decomposition of the BF adsorbate to B and F adatoms on tungsten (110) by rev-vdW-DF2 (remark: this method missed its lab check) => activation barrier from the adsorbed reactant 1.37 eV